Calculated properties

r²SCAN predicts that the (0001) surface plane of Pb3AlZr5 (space group P63/mcm, no. 193) (terminated by half a layer of Zr2Al over Zr3Pb3) has a WF of 3.57 eV.